Calculated properties

1. atomic layer deposition (thermal) of ruthenium on Ru(0001) from Ru(hfac)2(CO)2 and then CH3OH, doses: 10 Pa for 2 s then 100 Pa for 10 s, with 5 s purges, hfac: hexafluoroacetylacetonate: a mean-field microkinetic model on optB88-vdW//rev-vdW-DF2 (worse than guessing on published processes) (remark: this model missed its lab check; the model has no sink for the precursor's carbon, so any that stays limits growth; no growth of Ru, with solid C favoured; that may be false, as this functional puts deposition too far uphill) net Ru GPC at 100 °C 0.00 atoms/nm², net Ru GPC at 200 °C 0.00 atoms/nm², net Ru GPC at 300 °C 0.00 atoms/nm², net Ru GPC at 400 °C 0.00 atoms/nm²